Calculated properties

## GaPtSr (Pnma)
r2SCAN meta-GGA results
formation energy: -0.9 eV/atom

## (0001)-oriented Al2Zn surface (P-3m1)
RPBE results
adsorption energy of O by RPBE: -1.62 eV
adsorption energy of CO by RPBE: -0.14 eV
adsorption energy of O less that of CO by RPBE: -1.48 eV